Simulation summary

r2SCAN meta-GGA gives triclinic Zr5Sn4O15 [#2] a compression modulus of 120 GPa.
r2SCAN meta-GGA gives trigonal ordered Sr0.5Ca0.5Rh2 [#164] a compression modulus of 127 GPa.
r2SCAN meta-GGA predicts that monoclinic MoPd2 [#12] has a compression modulus of 216 GPa.
r2SCAN meta-GGA gives monoclinic NaNbN2 [#15] a compression modulus of 109 GPa.
r2SCAN meta-GGA gives monoclinic Ca4Ni3O10 [#14] a compression modulus of 126 GPa.
r²SCAN+rVV10 predicts that rhombohedral InMo3Re3Te6Se2 [#146] has a compression modulus of 54 GPa.
r2SCAN meta-GGA gives hexagonal Hf2NbC3 [#194] a compression modulus of 260 GPa.
r²SCAN+rVV10 gives Ca3YF9 [Pm-3m] a compression modulus of 100 GPa.